{"formula": "HfFeAl", "sg": "Imma", "xc": "r2SCAN, from the Fermi surface", "⟨ħω_p⟩ [eV]": 3.90}